Calculated properties

1. reaction Ru(hfac)* + H* → Ru* + Hhfac* on Ru(0001), Hhfac: hexafluoroacetylacetone (enol), hfac: hexafluoroacetylacetonate: r2SCAN+rVV10//rev-vdW-DF2 (remark: this method puts whole depositions too far uphill) Δ_rE for separately adsorbed species 0.47 eV